DFT results

Crystal & Space group & System & Theory & Remark & Result \\
\hline
Y₅Ir₃ & P6₃/mcm & Hf at the Y position (HfY) (14-fold site), 1 out of 20 & r2SCAN meta-GGA & - & D(E) averaged from about 0.4 eV below to about 0.4 eV above EF 0.697 states/eV per atom \\
Nb₅CrCN₅ & Pm & - & MS0 & not the ground state & D(E) averaged from about 0.4 eV below to about 0.4 eV above EF 0.366 states/eV per atom; spin polarisation of the electronic states near the Fermi level 2.69 %; maximum atom-resolved spin moment 2.812 μ_B \\
CaTi₂O₄ & Cmcm & - & r²SCAN+rVV10 & - & D(E) averaged from about 0.4 eV below to about 0.4 eV above EF 0.420 states/eV per atom \\
PdCuAl₂ & P4/mmm & Co at the Cu position (CoCu), 1 out of 8 & DFT (PBEsol) & - & D(E) averaged from about 0.4 eV below to about 0.4 eV above EF 0.263 states/eV per atom \\